compound & space group & system & functional & remark & result & experiment \\
\hline
SrThP₂S₈ & P4₂/mbc & at 300 K & r²SCAN+rVV10 & - & phonon thermal conductivity 1.9 W m-1 K-1; isotopically pure lattice thermal conductivity 1.9 W m-1 K-1; lattice thermal conductivity at a grain size of 100 nm 1.0 W m-1 K-1; thermal diffusivity due to phonons 1.3 mm²/s; C_V per unit volume 1.44 MJ/(m³ K); heat-capacity-weighted phonon–phonon linewidth in per cent of frequency 2.1 & - \\
β-lead dioxide & P4₂/mnm & - & r²SCAN & - & mean linear expansion coefficient α at 100 K 0.7 ppm/K; mean linear expansion coefficient α at 200 K 2.9 ppm/K; mean linear expansion coefficient α at room temperature 4.3 ppm/K; mean linear expansion coefficient α at 400 K 5.1 ppm/K; mean linear expansion coefficient α at 500 K 5.5 ppm/K; mean linear expansion coefficient α at 700 K 6.0 ppm/K & linear thermal expansion coefficient 7.9 10⁻⁶/K (298 to 366 K) \\
Tl₂TiF₆ & P3̄m1 & - & r²SCAN & - & largest ω_LO among the polar modes 642 cm^-1 & - \\
RbLuBeF₆ & P2₁/m & - & r²SCAN & - & max. phonon frequency 921 cm^-1; ω_LO,max at Γ 921 cm^-1; mean phonon frequency 306 cm^-1; first-moment Debye temperature 588 K; largest phonon band gap 142 cm^-1; zero-point vibrational energy 57.0 meV atom⁻¹ & - \\
OsCl4 & Cmmm & - & r²SCAN+rVV10 & - & square root of the per-axis mean-square displacement (MSD) of Os at 0 K 0.034 angstrom; square root of the per-axis mean-square displacement (MSD) of Cl at 0 K 0.058 angstrom & - \\
YNiAl4Ge2 & R-3m & - & r²SCAN & - & vib. free energy (50 K) 41 meV atom⁻¹; vib. free energy (100 K) 39 meV atom⁻¹; vib. free energy (200 K) 25 meV atom⁻¹; vib. free energy (298 K) 2 meV atom⁻¹; vib. free energy (600 K) -110 meV atom⁻¹; vib. free energy (1000 K) -318 meV atom⁻¹ & - \\
Ca₂Rh₅B₄ & Fmmm & - & r²SCAN & - & mean linear expansion coefficient α at 100 K 4.2 ppm/K; mean linear expansion coefficient α at 200 K 7.0 ppm/K; mean linear expansion coefficient α at room temperature 8.3 ppm/K; mean linear expansion coefficient α at 400 K 8.9 ppm/K; mean linear expansion coefficient α at 500 K 9.3 ppm/K; mean linear expansion coefficient α at 700 K 9.6 ppm/K & - \\
Ag₃Cu₃P₂S₈ & P1 & hole-type charge carriers & HSE06 + spin-orbit coupling & - & Seebeck coefficient S at room temperature and doping concentration 1e+18 cm⁻³ 468 uV/K; Seebeck coefficient S at room temperature and doping concentration 1e+19 cm⁻³ 274 uV/K; Seebeck coefficient S at room temperature and doping concentration 1e+20 cm⁻³ 111 uV/K; Seebeck coefficient S at room temperature and doping concentration 1e+21 cm⁻³ 57 uV/K & - \\
Pd₅AlSi & P4/mmm & - & r²SCAN & - & dimensionless electron–phonon coupling (EPC) strength λ 0.27; share of the total EPC constant due to the three lowest-frequency phonon branches 49 %; superconducting transition temperature 0.00 K; T_c^aniso 0.00 K; electronic specific heat coefficient γ including electron-phonon enhancement 5.4 mJ/(K² mol of formula units); density of states at the Fermi level for both spins 0.25 per eV per atom & - \\
NaGe₃P₃ & Pmc2₁ & at 600 K & r²SCAN & - & frequency below which phonons contribute 50% of κ_L in 100 nm grains 67 cm^-1; frequency below which phonons contribute 90% of κ_L in 100 nm grains 145 cm^-1 & - \\
CoHC₅O₄ & C2/m & - & r²SCAN & - & formation energy from the elements -0.70 eV atom⁻¹ & - \\
YCu₂ScO₂Se₂ & P4mm & - & r²SCAN & - & high-frequency dielectric constant ε_∞ 7.84; ε_ionic 20.5; refr. index 2.80; birefringence Δn 0.191; sub-bandgap reflectance 0.224; electronic contribution to the polarizability 20.7 Å³ per formula unit & - \\
Sr2Sb2O2Te3 & C2/m & - & r²SCAN+rVV10 and r²SCAN & - & effective LO phonon energy ħω_LO 19 meV & - \\
Tl₂HfSe₃ & P2₁/m & at 300 K & r²SCAN+rVV10 & - & frequency at which the normalised accumulated lattice thermal conductivity reaches 50% 23 cm^-1; frequency at which the normalised accumulated lattice thermal conductivity reaches 90% 119 cm^-1 & - \\
BeSiAsP & Cc & hole-type charge carriers & r²SCAN + spin-orbit coupling & - & peak relaxation-time-normalized power factor at room temperature with S at least 100 μV K⁻¹ in absolute value 12 ×10¹⁰ W/(m K² s) & - \\
AgHg₂BSe₄ & I4̄ & - & r²SCAN+rVV10 & - & formation energy from the elements -0.16 eV atom⁻¹ & - \\
wurtzite magnesium telluride & P6₃mc & - & r²SCAN+rVV10 & - & max. phonon frequency 291 cm^-1; ω_LO,max at Γ 291 cm^-1; mean phonon frequency 160 cm^-1; first-moment Debye temperature 306 K; largest phonon band gap 111 cm^-1; zero-point vibrational energy 29.7 meV atom⁻¹ & MgTe (phase not stated): zone-centre LO phonon 292 cm⁻¹ (300 K, Raman spectroscopy) \\
BiTeSe & C2/m & - & HSE06 + spin-orbit coupling & - & 300 K conductivity-to-relaxation-time ratio (undoped) 0.0025 ×10¹⁸ per Ω m s; 600 K conductivity-to-relaxation-time ratio (undoped) 0.22 ×10¹⁸ per Ω m s; 900 K conductivity-to-relaxation-time ratio (undoped) 1.3 ×10¹⁸ per Ω m s & - \\
ScIrO₄ & P2₁/c & - & r²SCAN & - & V/N 11.2 Å3/atom & - \\
sodium arsenide (Na₃As) & P6₃/mmc & hole-type charge carriers & r²SCAN + spin-orbit coupling & The undoped crystal's own electrons and holes change the coefficient by 10 μV/K or more up to 10¹⁸ per cm³ at 600 K and up to 10¹⁹ at 900 K, and the second set's often at heavier doping and lower temperature too. Those values, of which some even have their sign reversed, hang on the gap, and on giving electrons and holes the same relaxation time. r2SCAN usually makes a gap too narrow. HSE06 gives these bands a gap of 0.66 eV & peak relaxation-time-normalized power factor at room temperature with S at least 100 μV K⁻¹ in absolute value 12 ×10¹⁰ W/(m K² s) & - \\
SrVSeO₆ & P3̄1c & - & r²SCAN & - & square root of the per-axis mean-square displacement (MSD) of Sr at 0 K 0.042 angstrom; square root of the per-axis mean-square displacement (MSD) of V at 0 K 0.040 angstrom; square root of the per-axis mean-square displacement (MSD) of Se at 0 K 0.035 angstrom; square root of the per-axis mean-square displacement (MSD) of O at 0 K 0.057 angstrom & - \\
platinum digermanide (PtGe₂) & Pnnm & - & r²SCAN & - & mean linear expansion coefficient α at 100 K 10.4 ppm/K; mean linear expansion coefficient α at 200 K 13.4 ppm/K; mean linear expansion coefficient α at room temperature 14.2 ppm/K; mean linear expansion coefficient α at 400 K 14.6 ppm/K & - \\
La₅BiTe₄ & I4/mmm & - & r²SCAN & - & dimensionless electron–phonon coupling (EPC) strength λ 0.36; share of the total EPC constant due to the three lowest-frequency phonon branches 14 %; superconducting transition temperature 0.00 K; T_c^aniso 0.10 K; electronic specific heat coefficient γ including electron-phonon enhancement 19 mJ/(K² mol of formula units); density of states at the Fermi level for both spins 0.59 per eV per atom & - \\
BaSrZnP₂ & Cmc2₁ & hole-type charge carriers & HSE06 + spin-orbit coupling & - & peak relaxation-time-normalized power factor at room temperature with S at least 100 μV K⁻¹ in absolute value 7.8 ×10¹⁰ W/(m K² s) & - \\
Al₃O₃(PO₄) & R3m & - & r²SCAN & - & elastic constant C11 310 GPa; elastic constant C12 119 GPa; elastic constant C13 123 GPa; elastic constant C33 347 GPa; elastic constant C44 93.3 GPa; elastic constant C14 -10.1 GPa & - \\
sodium bromate (NaBrO₃) & P2₁3 & electrons as charge carriers & HSE06 + spin-orbit coupling & - & Seebeck coefficient S at T = 600 K and doping concentration 1e+18 cm⁻³ -808 uV/K; Seebeck coefficient S at T = 600 K and doping concentration 1e+19 cm⁻³ -610 uV/K; Seebeck coefficient S at T = 600 K and doping concentration 1e+20 cm⁻³ -411 uV/K; Seebeck coefficient S at T = 600 K and doping concentration 1e+21 cm⁻³ -212 uV/K & - \\
CaV2O4 & C2221 & - & r²SCAN+U & - & shortest V–O bond length 1.93 angstrom; shortest Ca–O bond length 2.31 angstrom & - \\
Na(CH4ON2)Cl·H2O & C2 & - & r²SCAN & signs depend on the cell's orientation & second-order non-linear optical coefficient d23 -0.35 pm/V; second-order non-linear optical coefficient d14 -0.27 pm/V; second-order non-linear optical coefficient d16 0.26 pm/V; second-order non-linear optical coefficient d22 -0.20 pm/V & - \\
Cs₂Cu₃TiF₁₂ & P2₁/c & - & r²SCAN & - & max. phonon frequency 630 cm^-1; ω_LO,max at Γ 630 cm^-1; mean phonon frequency 249 cm^-1; first-moment Debye temperature 478 K; largest phonon band gap 0 cm^-1; zero-point vibrational energy 46.3 meV atom⁻¹ & - \\
padmaite (BiPdSe) & - & - & r²SCAN & - & V/N 22.9 Å3/atom & - \\
BiNb3O9 & P21/m & holes & r²SCAN + spin-orbit coupling & - & Seebeck coefficient S at T = 600 K and doping concentration 1e+18 cm⁻³ 729 uV/K; Seebeck coefficient S at T = 600 K and doping concentration 1e+19 cm⁻³ 531 uV/K; Seebeck coefficient S at T = 600 K and doping concentration 1e+20 cm⁻³ 333 uV/K; Seebeck coefficient S at T = 600 K and doping concentration 1e+21 cm⁻³ 140 uV/K & - \\
Ho₂O₂Se & P3̄m1 & hole-type charge carriers & r²SCAN + spin-orbit coupling & - & maximum PF/τ at room temperature 5.7 ×10¹⁰ W/(m K² s); maximum PF/τ at 600 K 14 ×10¹⁰ W/(m K² s); maximum PF/τ at 900 K 28 ×10¹⁰ W/(m K² s) & - \\